Computed values

Calculations on Rb$_2$LiTlCl$_6$ (#225) with HSE yield a calculated band gap of 2.9 eV. Calculations on TiRhCu$_2$Al$_8$ (#89) with HSE yield a calculated band gap of 0.0 eV. With TM, we obtain for Pt2GeO6 (C2/m) a calculated band gap of 1.7 eV. With HISS, we obtain for TlHBr$_2$ (#140) a calculated band gap of 3.3 eV. Calculations on Ge$_3$SnO$_8$ (#47) with HSE yield a calculated band gap of 3.1 eV. With PBEsol+D3, we obtain for Sr$_3$As$_2$ (#164) a calculated band gap of 0.6 eV. With BLYP, we obtain for In$_4$NP$_3$ (#160) a calculated band gap of 0.0 eV. With HSE, we obtain for BaAuSi (#194) a calculated band gap of 0.0 eV. Calculations on ZrPdNiAl (F-43m) with HSE yield a calculated band gap of 0.0 eV. Calculations on CaTlN (#129) with HSE yield a calculated band gap of 0.0 eV. Calculations on Mg$_6$RhAg (#139) with r²SCAN yield a calculated band gap of 0.0 eV. Calculations on BSi$_2$P (#122) (constrained to the BSi$_2$As lattice) with M11-L yield a calculated band gap of 1.1 eV. Calculations on BaAl$_2$SiSe$_6$ (#1) (biaxially strained by -1.2% in the (010) plane) with r2SCANh yield a calculated band gap of 3.3 eV. With GGA-PBEsol, we obtain for TaRh$_2$Zn (#225) a calculated band gap of 0.0 eV. Calculations on BaSrTe2 (P4/mmm) with DD-r2SCANH yield a calculated band gap of 3.0 eV. Calculations on CsRbKNaS$_2$ (#25) with DD-r2SCANH yield a calculated band gap of 4.5 eV. With evGW0@r2SCAN, we obtain for K$_2$H$_2$S (#15) a calculated band gap of 6.4 eV. With PBEsol+DMFT, we obtain for Nb$_2$Cu (#129) a calculated band gap of 0.0 eV. With CAM-B3LYP, we obtain for Au$_2$InGaTe$_4$ (#1) a calculated band gap of 3.1 eV. With HSE, we obtain for Si$_4$C$_3$Ge (#121) (at 2.5 gigapascals) a calculated band gap of 0.8 eV. With HSE, we obtain for GaAl$_5$P$_5$Sb (#156) a calculated band gap of 0.5 eV. Calculations on InSn (#123) with HISS yield a calculated band gap of 0.0 eV. As measured, InSn (phase not stated) has a band gap of 0 eV (a metal, no gap). Calculations on ZrCr$_2$Mn (#216) with BEEF-vdW yield a calculated band gap of 0.0 eV. Calculations on Ni2In-type CaF2 (P63/mmc) with sX-LDA yield a calculated band gap of 8.4 eV. When CaF2 (Fm-3m) is measured, the band gap is 11.8 eV.